- aluminium nitride, complex formed by scandium incorporated on the aluminum sublattice and titanium incorporated on the aluminum sublattice, charge -1, spin 1, about Cs symmetry, nucleus: N with 2 Al at 1.81 Å, 1 Ti at 2.03 Å and 1 Sc at 2.05 Å, 2.03 Å from the atom with the most spin: HSE ¹⁴N principal hyperfine coupling constant (smallest in magnitude) -1.92 MHz, ¹⁴N A-tensor eigenvalue of intermediate magnitude -3.22 MHz, ¹⁴N hyperfine A-tensor eigenvalue with the largest absolute value -4.57 MHz, core-polarization contribution to the ¹⁴N isotropic hyperfine coupling constant 0.27 MHz
- gallium mononitride, complex formed by lithium incorporated on the gallium sublattice and manganese incorporated on the gallium sublattice, charge -2, spin 2, about Cs symmetry, nucleus: N with 1 Mn at 1.85 Å, 2 Ga at 1.89 Å and 1 Li at 2.16 Å, 1.85 Å from the atom with the most spin: HSE ¹⁴N principal hyperfine coupling constant (smallest in magnitude) 2.15 MHz, ¹⁴N A-tensor eigenvalue of intermediate magnitude 3.52 MHz, ¹⁴N hyperfine A-tensor eigenvalue with the largest absolute value -6.04 MHz, core-polarization contribution to the ¹⁴N isotropic hyperfine coupling constant 2.02 MHz